Simulation summary

Compound; System; Theory; Remark; ⟨d⟩ of the stretching bonds [angstrom]
clean Si(001)-2×1; band of the antisymmetric Ge-H stretch of GeH3 bonded to Si (2 modes per cell) at the reacting site after the step GeH4(g) → GeH3* + H* (at the two atoms of one dimer (bare Si and bare Si)), 2.4 nm² cell; rev-vdW-DF2; the product may have lower forms; 1.542